Calculated properties

r²SCAN predicts that an isolated Ca atom dissolved in a-SiOC (9% C, no H) (net charge +2, mean of per-cell minimum-energy sites) (remark: this method missed its lab check; the glass is a bond-switching model) has a nearest-neighbour distance from Ca of 2.36 Å.